Compound	Space group	Case	Functional	Remark	E_f [eV]
Zr₂BiO₂	#139	neutral zirconium-on-bismuth antisite defect, relative to the pure elements, supercell of 25 atoms	PBEsol	-	2.9
In₇GaP₃As₅	#1	neutral phosphorus-on-arsenic antisite defect (site 4 of 5), relative to the pure elements, supercell of 32 atoms	PBEsol+D3	doubtful: it includes the strain energy of another functional's geometry	0.0